HSE06 run on Zn6S2Se3Te (P-4m2, no. 115), neutral vacancy on the zinc sublattice (site 3 of 3), periodic cell with 24 atoms (remark: doubtful) finished: total spin moment m_s of the cell = 0.249 Bohr magnetons, largest on-site spin moment = 0.108 Bohr magnetons